Formula, Space group, System, experimental value, Functional, Remark, Result
GeSb₂Te₄, "R3m, rhombohedral", "2D slab, 2 layers", -, LDA, -, energy of cleavage 0.43 J m-2
Mo₃WSe₂Te₆, "Pm, monoclinic", -, -, LDA, doubtful: it includes the strain energy of another functional's geometry, ΔEf -0.34 eV/atom
Ge₅Si, "Cm, monoclinic", -, -, PBE, -, lattice parameter a 6.995 Å; lattice parameter b 12.12 Å; lattice parameter c 4.042 Å
Ge₃Sn₃N₈, "Pm, monoclinic", "substitutional Al on the Ge site (site 1 of 3), 1 in 6", -, r2SCAN, doubtful: the cell isn't fully relaxed, calculated largest energy gap near the Fermi level 0.967 eV; calculated E_gap (HOMO-LUMO) 0.000 eV
TaZr₂C₃, "P3̄m1, trigonal", "(101̄0) slab, 8.4 Å film", -, LDA, -, workfunction 3.85 eV
BiSbSeTe2, R3m, -, -, HSE06@PBE, -, calculated minimum direct band gap 0.454 eV
NiTiSi₂, "Pmn2₁, orthorhombic", -, -, LDA, -, ΔEf -0.59 eV/atom
Al₆MoNb, "P4/mmm, tetragonal", "substitutional Sn on the Al site (next to 8 Al and 4 Mo), 1 in 24", -, PW91, doubtful: it includes the strain energy of another functional's geometry, energy of substitution 1.54 eV
GeSiCSn, P3m1, "(11-20) surface, 5.6 Å film", -, PBE, -, specific surface energy 0.92 J m-2
Zr₂HfCN₂, "P3m1, trigonal", "neutral Zr-site vacancy (next to 6 N), 24-atom cell, from the pure elements", -, BLYP, doubtful: it includes the strain energy of another functional's geometry, energy of formation 2.26 eV
wurtzite CdS, -, "neutral S-site vacancy, 36-atom cell", -, PBEsol, -, mean radial shift ⟨Δr⟩ of the defect's first neighbours (negative if inward) -0.394 Å; largest atomic shift in the host crystal 0.668 Å
NiPtMg₄Li₂, "R3̄m, rhombohedral", "neutral Pt antisite on the Mg site (next to 4 Li, 1 Ni and 3 Pt), 32-atom cell, from the pure elements", -, LDA, doubtful: it includes the strain energy of another functional's geometry, energy of formation -0.16 eV
tetragonal CsAuCl3 perovskite, I4/mmm, -, "a = 7.49, c = 10.87 Å (tetragonal perovskite superlattice)", PBEsol, -, lattice parameter a 7.322 Å; lattice parameter c 10.83 Å
Hf2ZrVN4, Cmmm, -, -, r2SCAN, doubtful: it includes the strain energy of another functional's geometry, ΔEf -1.74 eV/atom
Cs₂O, "R3̄m, rhombohedral", "(112̄0) slab, 12.8 Å film", -, PBE+D3(BJ), doubtful: it includes the strain energy of another functional's geometry, specific surface energy 0.24 J m-2
CoPd, -, "(11-20) film, about 8 Å thick, with Cu for the outermost Pd", -, PBE, -, magnetic moment 0.99 μB/atom
Al₂CS, "R3m, rhombohedral", -, -, HSEsol, -, calculated band gap Eg 1.59 eV
BiTeCl, P63mc, "sheet, 2 layers", -, r2SCAN, doubtful, ionization energy 5.19 eV
NiAuSn2, P-3m1, "(10-10) surface, 10.8 Å film", -, PBE, -, specific surface energy 0.76 J m-2
Al₂In₄Se₃S₃, "Cm, monoclinic", -, -, PBE+D3(BJ), -, average nearest-neighbor distance around Al (CN = 4) 2.495 Å
2H-TaS₂, "P6₃/mmc, hexagonal", "2D slab, 5 layers", -, PBE+D3(BJ), -, calculated band gap Eg 0.00 eV
Ga₃P₂As, "I4̄m2, tetragonal", "neutral Ga-site vacancy (next to 4 P), 30-atom cell, from the pure elements", -, LDA, -, energy of formation 4.20 eV
Cd₃SeTe₂, "P3m1, trigonal", -, -, r2SCAN, -, lattice parameter a 4.537 Å; lattice parameter c 22.28 Å
TaScC₂, "R3̄m, rhombohedral", -, -, RPBE, doubtful: it includes the strain energy of another functional's geometry, ΔEf -0.76 eV/atom
Hf₂CSn MAX phase, -, "neutral Hf-site vacancy, 32-atom cell, from the pure elements", -, LAK, doubtful: it includes the strain energy of another functional's geometry, energy of formation 3.28 eV
La₃Cs₃Si₂I₄, "Cc, monoclinic", "substitutional Ca on the La site (site 1 of 3), 1 in 6", -, PBEsol, doubtful, total spin moment per cell 0.000 Bohr magnetons; largest atomic spin magnetic moment 0.000 Bohr magnetons
ZnLiSb, "Pmmn, orthorhombic", under +0.5% of biaxial strain in the (100) plane, -, LAK, -, electronic density of states near the Fermi level (within about 0.4 eV) 0.057 states/eV per atom
MnAsO₃, "R3m, rhombohedral", -, -, PBEsol, -, lattice parameter a 5.469 Å; lattice parameter c 7.234 Å; mass density 4.728 g/cm³; mean nearest-neighbour distance 1.873 Å; shortest interatomic distance 1.857 Å
NiPdCoMn, "Pmm2, orthorhombic", "(110) slab, 4.3 Å film", -, PBE, -, mean nearest-neighbour distance 2.444 Å; extent of the slab's atomic coordinates along the surface normal 2.257 Å; shortest interatomic distance 2.351 Å
Pt₃GeSi, "Cmcm, orthorhombic", "substitutional Sn on the Ge site, 1 in 6", -, PBEsol, -, energy of substitution 0.52 eV
Hf₂SSe₂Te, "Pm, monoclinic", "2D slab, 2 layers", -, r2SCAN+D3(BJ), -, mean nearest-neighbour distance 2.632 Å; out-of-plane distance between the outermost atoms 9.773 Å; average spacing between neighboring layers 6.413 Å
CsCl-type RuSi, -, "(110) slab, 12.3 Å film", -, LDA, -, workfunction 5.24 eV